First-principles data

r2SCAN+rVV10 run on (0001)-oriented beta-Si3N4 with surface concentrations of 6.0 NH2/nm2 and 6.0 NH/nm2, reaction N-H* + Ti(OEt)4 → N-Ti(OEt)3* + EtOH (first ligand exchange), 1.50 nm² cell finished: TS bond length of the new H-O bond = 1.19 angstrom, TS bond length of the new Ti-N bond = 2.06 angstrom, TS bond length of the scissile N-H bond = 1.31 angstrom, TS bond length of the scissile Ti-O bond = 2.21 angstrom, lower bound on the imaginary barrier frequency ω‡ = 902 cm^-1